When rhombohedral indium oxide(0001) (film 4.8 angstroms in thickness) is calculated with DFT (PBEsol), the ionization energy is 5.64 eV. As measured, In2O3 (Ia-3) has an ionisation energy of 8.15 eV.

When Al2AsSb(11-20) (R3m) (film 6.2 angstroms in thickness) is calculated with revTPSS, the ionization energy is 5.11 eV.

We ran DFT (PBEsol) on CdZn2Te3(11-20) (P3m1) (film 4.5 angstroms in thickness) and found that its ionization energy is 5.44 eV.

When the (110) surface plane of germanium (Ge) (12.1 Å film with H-terminated surfaces) is calculated with BLYP, the ionization energy is 4.16 eV.

When the (010) surface of InAl2GaAs3Sb (Cm) (10.4 Å film) is calculated with DFT (PBEsol), the ionization energy is 5.01 eV.

We ran DFT-LDA on SnGe3Se2Te2(010) (Cm) (film 4.1 angstroms in thickness) and found that its ionization energy is 4.91 eV.

We ran DFT-LDA on a 2D slab of Mo2SSe3 (C2/m) (number of layers: 2) and found that its ionization energy is 5.08 eV.

We ran HSE06@PBE on a 2D slab of 2H-WSSe (1-layer slab) (remark: doubtful) and found that its ionization energy is 6.01 eV.